1. Eu2P3N7 (space group P-421m), 151Eu Mössbauer spectrum: DFT (r2SCAN) Eu isomer shift relative to EuF3 -0.2 mm/s
2. Al3GaEu (space group No. 107), recoil-free γ-ray resonance absorption by europium-151: DFT (r2SCAN) Eu isomer shift relative to EuF3 -9.7 mm/s, europium nuclear quadrupole coupling e²Qq 4.71 mm/s, V_zz(Eu) 3.75 ×10²¹ V/m², quadrupole asymmetry parameter for europium 0.00
3. EuZn (space group Pm-3m), 151Eu Mössbauer spectrum: DFT (r2SCAN) Eu isomer shift relative to EuF3 -5.9 mm/s, europium nuclear quadrupole coupling e²Qq -2.69 mm/s, V_zz(Eu) -2.14 ×10²¹ V/m², quadrupole asymmetry parameter for europium 0.00
4. Mo2EuGe2N (space group No. 123), recoil-free γ-ray resonance absorption by europium-151: DFT (r2SCAN) Eu isomer shift relative to EuF3 -9.1 mm/s, europium nuclear quadrupole coupling e²Qq -4.02 mm/s, V_zz(Eu) -3.20 ×10²¹ V/m², quadrupole asymmetry parameter for europium 0.00
5. EuKGeS4 (space group No. 4), recoil-free γ-ray resonance absorption by europium-151: r2SCAN+rVV10 Eu isomer shift relative to EuF3 -3.2 mm/s
6. Al9Co2Eu (space group No. 191), recoil-free γ-ray resonance absorption by europium-151: DFT (r2SCAN) Eu isomer shift relative to EuF3 -11.4 mm/s, europium nuclear quadrupole coupling e²Qq -5.89 mm/s, V_zz(Eu) -4.68 ×10²¹ V/m², quadrupole asymmetry parameter for europium 0.00
7. Eu2Li (space group No. 139), recoil-free γ-ray resonance absorption by europium-151: DFT (r2SCAN) Eu isomer shift relative to EuF3 -6.7 mm/s, europium nuclear quadrupole coupling e²Qq 2.89 mm/s, V_zz(Eu) 2.30 ×10²¹ V/m², quadrupole asymmetry parameter for europium 0.00
8. Rb2CaEuBi2 (space group P-4m2), 151Eu Mössbauer spectrum: r2SCAN+rVV10 Eu isomer shift relative to EuF3 -9.6 mm/s, europium nuclear quadrupole coupling e²Qq 6.48 mm/s, V_zz(Eu) 5.15 ×10²¹ V/m², quadrupole asymmetry parameter for europium 0.00
9. Ag4EuSb2 (space group No. 166), recoil-free γ-ray resonance absorption by europium-151: DFT (r2SCAN) Eu isomer shift relative to EuF3 -11.2 mm/s, europium nuclear quadrupole coupling e²Qq -1.07 mm/s, V_zz(Eu) -0.85 ×10²¹ V/m², quadrupole asymmetry parameter for europium 0.00
10. NbEu2CaO6 (space group No. 14), recoil-free γ-ray resonance absorption by europium-151: DFT (r2SCAN) Eu isomer shift relative to EuF3 -5.8 mm/s
11. EuMoO4Cl (space group P-1), 151Eu Mössbauer spectrum: DFT (r2SCAN) Eu isomer shift relative to EuF3 0.3 mm/s
12. Pd2ThEu (space group No. 11), recoil-free γ-ray resonance absorption by europium-151: DFT (r2SCAN) Eu isomer shift relative to EuF3 -5.8 mm/s, europium nuclear quadrupole coupling e²Qq 3.61 mm/s, V_zz(Eu) 2.88 ×10²¹ V/m², quadrupole asymmetry parameter for europium 0.55
13. Al4Au3Eu2Si2 (space group No. 65), recoil-free γ-ray resonance absorption by europium-151: DFT (r2SCAN) Eu isomer shift relative to EuF3 -8.6 mm/s, europium nuclear quadrupole coupling e²Qq 6.55 mm/s, V_zz(Eu) 5.21 ×10²¹ V/m², quadrupole asymmetry parameter for europium 0.01
14. LiBaEuO3 (space group Cmcm), 151Eu Mössbauer spectrum: DFT (r2SCAN) Eu isomer shift relative to EuF3 2.0 mm/s
15. orthorhombic CrEuO3, recoil-free γ-ray resonance absorption by europium-151: DFT (r2SCAN) Eu isomer shift relative to EuF3 -1.8 mm/s
16. EuHF10B2 (space group No. 11), recoil-free γ-ray resonance absorption by europium-151: DFT (r2SCAN) Eu isomer shift relative to EuF3 1.3 mm/s
17. FeEuOSe (space group No. 129), recoil-free γ-ray resonance absorption by europium-151: DFT (r2SCAN) Eu isomer shift relative to EuF3 -2.5 mm/s
18. Zn5Eu (space group No. 191), recoil-free γ-ray resonance absorption by europium-151: DFT (r2SCAN) Eu isomer shift relative to EuF3 -8.2 mm/s, europium nuclear quadrupole coupling e²Qq -1.01 mm/s, V_zz(Eu) -0.80 ×10²¹ V/m², quadrupole asymmetry parameter for europium 0.39
19. EuHCl (space group P4/nmm), 151Eu Mössbauer spectrum: DFT (r2SCAN) Eu isomer shift relative to EuF3 -12.8 mm/s, europium nuclear quadrupole coupling e²Qq 2.12 mm/s, V_zz(Eu) 1.69 ×10²¹ V/m², quadrupole asymmetry parameter for europium 0.00
20. Na2Eu2Ti3O10 (space group I4/mmm), 151Eu Mössbauer spectrum: DFT (r2SCAN) Eu isomer shift relative to EuF3 -2.4 mm/s
21. MgEuF4 (space group No. 63), recoil-free γ-ray resonance absorption by europium-151: DFT (r2SCAN) Eu isomer shift relative to EuF3 -15.9 mm/s, europium nuclear quadrupole coupling e²Qq 21.72 mm/s, V_zz(Eu) 17.3 ×10²¹ V/m², quadrupole asymmetry parameter for europium 0.52
22. CsEuCr2O8 (space group P-3m1), 151Eu Mössbauer spectrum: DFT (r2SCAN) Eu isomer shift relative to EuF3 1.8 mm/s
23. CeEuP2 (space group R-3m), 151Eu Mössbauer spectrum: r2SCAN+rVV10 Eu isomer shift relative to EuF3 -6.6 mm/s, europium nuclear quadrupole coupling e²Qq -0.82 mm/s, V_zz(Eu) -0.65 ×10²¹ V/m², quadrupole asymmetry parameter for europium 0.00
24. EuCuSF (space group P4/nmm), 151Eu Mössbauer spectrum: DFT (r2SCAN) Eu isomer shift relative to EuF3 -13.3 mm/s, europium nuclear quadrupole coupling e²Qq -0.20 mm/s, V_zz(Eu) -0.161 ×10²¹ V/m², quadrupole asymmetry parameter for europium 0.00